First-principles data

compound & symmetry & system & theory & remark & E_vac − E_CBM [eV] \\
\hline
Mg2Cd2S3Te & P3m1 & (11-20) slab, d_slab = 4.2 Å & GGA-PBEsol & - & 3.4 \\
KNaTeBr6 & P312 & (11-20) surface, 14.7 Å film & LDA & - & 5.2 \\
Ca2CdBi2 & Cmc21 & (100) slab, d_slab = 7.1 Å & HSE03+SOC & - & 3.7 \\
ordered NiSe0.5S1.5 & - & 2D sheet & optB88-vdW & - & 5.0 \\
ScGaAl2O6 & P-3m1 & (10-10) slab, d_slab = 8.2 Å & r²SCAN & - & 3.4 \\
SrTeO4 & Pbcn & (100) surface, 8.4 Å film & GGA-PBEsol & - & 5.1 \\
Sb2Se3 & - & 2D sheet & HSE06@PBE & - & 4.2 \\
Ta2RuNiSn2 & I-42d & (110) surface, 4.3 Å film & r²SCAN & - & 4.3 \\
CsKCd2Sb2 & P-3m1 & (11-20) surface, 9.6 Å film & HISS & - & 2.6 \\
MgSnGe2O6 & R3 & 2D sheet, number of layers: 1 & GGA-PBEsol & doubtful & 2.3 \\
Cs2ThI6 & Fm-3m & (111) slab, d_slab = 20.6 Å & GGA-PBEsol & - & 2.8 \\
GaAl2Te3 & C2/m & 2D sheet, number of layers: 1 & HSE06+D3(BJ) & - & 3.0 \\